{"formula": "AuCu", "sg": "P4/mmm, no. 123", "case": "slip by 1/2[1-10] on the (111) plane", "xc": "LDA on r2SCAN geometries", "remark": "not checked against measurements", "unstable SFE with out-of-plane relaxation only [mJ/m²]": 573}
{"formula": "hafnium diboride", "sg": "P6/mmm, no. 191", "case": "slip by 1/3[11-20] on the (0001) plane, interplanar spacing 1.74 Å at the slip plane", "xc": "RPBE on r2SCAN geometries", "remark": "not checked against measurements", "unstable SFE with out-of-plane relaxation only [mJ/m²]": 3318}
{"formula": "Ru", "sg": "P63/mmc", "case": "slip by 1/3[-12-10] on (10-11)", "xc": "r2SCAN meta-GGA", "remark": "not checked against measurements", "unstable stacking-fault energy, also relaxed sideways [mJ/m²]": 1529, "fractional slip displacement at the energy maximum, with lateral as well as normal relaxation": 0.54}
{"formula": "carborundum", "sg": "P6_3mc, no. 186", "case": "slip by 1/3[2-1-10] on the (0001) plane, 4H stacking, shuffle set, stretched 3% along the slip-plane normal, including the work done against that constant stress", "xc": "PBEsol on r2SCAN geometries", "remark": "not checked against measurements", "unstable stacking-fault energy, also relaxed sideways [mJ/m²]": 3489}
{"formula": "cobalt disilicide", "sg": "Fm-3m, no. 225", "case": "slip by 1/2[1-10] on the (111) plane, interlayer gap 1.52 Å at the cut, pre-stretched by 3% along the slip-plane normal, stress held constant and its work counted", "xc": "PBEsol on r2SCAN geometries", "remark": "not checked against measurements", "unstable SFE with out-of-plane relaxation only [mJ/m²]": 1700}
{"formula": "titanium(IV) carbide", "sg": "Fm-3m, no. 225", "case": "slip by 1/2[1-10] on the (110) plane, 3% tensile strain normal to the plane, including the work done against the constant normal stress", "xc": "PBEsol on r2SCAN geometries", "remark": "not checked against measurements", "unstable SFE with out-of-plane relaxation only [mJ/m²]": 2006}
{"formula": "hafnium metal", "sg": "P6_3/mmc, no. 194", "case": "slip by 1/3[-12-10] on the (10-10) plane, ε⊥ = −3% (tension positive), energies as enthalpies at the resulting constant normal stress", "xc": "PBEsol on r2SCAN geometries", "remark": "not checked against measurements", "unstable SFE with out-of-plane relaxation only [mJ/m²]": 462}
{"formula": "cadmium monosulfide", "sg": "P6_3mc, no. 186", "case": "slip by 1/3[1-100] on the (0001) plane, glide set, εzz = −3% with z normal to the slip plane, energies as enthalpies at the resulting constant σzz", "xc": "PBEsol on r2SCAN geometries", "remark": "not checked against measurements", "unstable SFE with out-of-plane relaxation only [mJ/m²]": 740, "GSFE at full slip (normal relaxation only) [mJ/m²]": 14.6}
{"formula": "gallium sesquioxide", "sg": "C2/m, no. 12", "case": "shear displacement by [010] across the (-201) plane, cut between planes with d = 1.07 Å, axes chosen so that a > c > b", "xc": "PBEsol on r2SCAN geometries", "remark": "not checked against measurements", "unstable stacking-fault energy, also relaxed sideways [mJ/m²]": 669}
{"formula": "cadmium(II) selenide", "sg": "F-43m, no. 216", "case": "slip by 1/2[110] on the (001) plane, interplanar spacing 1.53 Å at the slip plane", "xc": "r2SCAN meta-GGA", "remark": "not checked against measurements", "unstable SFE with out-of-plane relaxation only [mJ/m²]": 1103, "u_max/u_slip on the γ-line, with relaxation only perpendicular to the slip plane": 0.5, "ideal shear strength (atoms relaxed only normal to the slip plane) [GPa]": 9.09}
{"formula": "moly disilicide", "sg": "I4/mmm, no. 139", "case": "shear displacement by [100] across the (010) plane, interplanar spacing 1.60 Å at the slip plane", "xc": "RPBE on r2SCAN geometries", "remark": "not checked against measurements", "unstable SFE with out-of-plane relaxation only [mJ/m²]": 2132}
{"formula": "BAs", "sg": "F-43m", "case": "slip by 1/2[1-10] on (111), in the shuffle set, with 10×10²⁰ free holes per cm³", "xc": "LDA on r2SCAN geometries", "remark": "not checked against measurements", "unstable SFE with out-of-plane relaxation only [mJ/m²]": 2983}
{"formula": "elemental silicon", "sg": "Fd-3m, no. 227", "case": "slip by 1/2[1-10] on the (111) plane, shuffle set", "xc": "HSE06 on r2SCAN geometries", "remark": "not checked against measurements; the cell has little or no gap", "unstable stacking-fault energy, also relaxed sideways [mJ/m²]": 1855}
{"formula": "gallium(III) antimonide", "sg": "F-43m, no. 216", "case": "slip by 1/2[1-10] on the (111) plane, shuffle-set slip, in-plane biaxial strain of −2% (negative = compressive)", "xc": "r2SCAN meta-GGA", "remark": "not checked against measurements", "unstable SFE with out-of-plane relaxation only [mJ/m²]": 1012, "u_max/u_slip on the γ-line, with relaxation only perpendicular to the slip plane": 0.5, "ideal shear strength (atoms relaxed only normal to the slip plane) [GPa]": 8.37}
{"formula": "zirconium boride", "sg": "P6/mmm, no. 191", "case": "shear displacement by [0001] across the (11-20) plane, interplanar spacing 1.58 Å at the slip plane", "xc": "RPBE on r2SCAN geometries", "remark": "not checked against measurements", "unstable SFE with out-of-plane relaxation only [mJ/m²]": 3210}
{"formula": "elemental tantalum", "sg": "Im-3m, no. 229", "case": "slip by 1/2[1-11] on the (110) plane", "xc": "r2SCAN meta-GGA", "remark": "not checked against measurements", "unstable SFE with out-of-plane relaxation only [mJ/m²]": 765, "u_max/u_slip on the γ-line, with relaxation only perpendicular to the slip plane": 0.5, "ideal shear strength (atoms relaxed only normal to the slip plane) [GPa]": 8.34}